Calculated properties

Compound	Symmetry	Theory	Result
MgZnCdBeSe4	I-4	Hartree-Fock	C$_{33}$ 77.14 GPa; C$_{44}$ 38.63 GPa; ν$_{H}$ 0.281; longitudinal sound velocity v$_{l}$ (polycrystalline) 4.677 km/s; S-wave velocity of the polycrystalline material 2.582 km/s; Debye temperature (elastic) 292.7 K
hexagonal GaPdZr	P-6m2, no. 187	GGA-PBEsol	C$_{33}$ 159.1 GPa; C$_{44}$ 47.31 GPa; unscreened plasma energy averaged over polarisation directions 4.842 eV; in-plane Drude plasma frequency 3.401 eV; c-axis unscreened plasma energy 6.870 eV; product of resistivity and electron mean free path, averaged over directions 10.86 10⁻¹⁶ Ω m²
trigonal Bi$_{2}$Ni$_{2}$YMg	P-3m1, no. 164	HSE06 hybrid DFT	C$_{33}$ 111.5 GPa; C$_{44}$ 30.03 GPa; ν$_{H}$ 0.338; longitudinal sound velocity v$_{l}$ (polycrystalline) 3.732 km/s; S-wave velocity of the polycrystalline material 1.847 km/s; Debye temperature (elastic) 227.4 K
trigonal CaGeSeO$_{6}$	P312, no. 149	HSE06 hybrid DFT	C$_{33}$ 153.4 GPa; C$_{44}$ 49.99 GPa; ν$_{H}$ 0.271; longitudinal sound velocity v$_{l}$ (polycrystalline) 6.940 km/s; S-wave velocity of the polycrystalline material 3.890 km/s; Debye temperature (elastic) 569.9 K
AlIn4AuTe8	P-42m, No. 111	GGA-PBEsol	C$_{33}$ 40.38 GPa; C$_{44}$ 18.91 GPa; ν$_{H}$ 0.281; longitudinal sound velocity v$_{l}$ (polycrystalline) 2.788 km/s; S-wave velocity of the polycrystalline material 1.539 km/s; Debye temperature (elastic) 158.5 K
tetragonal AlIn$_{4}$CuSe$_{8}$	P-42m, no. 111	GGA-PBEsol	C$_{33}$ 47.29 GPa; C$_{44}$ 24.99 GPa; ν$_{H}$ 0.272; longitudinal sound velocity v$_{l}$ (polycrystalline) 3.289 km/s; S-wave velocity of the polycrystalline material 1.841 km/s; Debye temperature (elastic) 204.4 K
rhombohedral RuTiO$_{3}$	R-3, no. 148	GGA-PBEsol	C$_{33}$ 266.7 GPa; C$_{44}$ 115.0 GPa; ν$_{H}$ 0.360; longitudinal sound velocity v$_{l}$ (polycrystalline) 7.375 km/s; S-wave velocity of the polycrystalline material 3.453 km/s; Debye temperature (elastic) 533.9 K
tetragonal Zn$_{5}$YSb	P4/mmm, no. 123	HSE06 hybrid DFT	C$_{33}$ 116.1 GPa; C$_{44}$ 32.99 GPa; ν$_{H}$ 0.275; longitudinal sound velocity v$_{l}$ (polycrystalline) 3.990 km/s; S-wave velocity of the polycrystalline material 2.224 km/s; Debye temperature (elastic) 268.2 K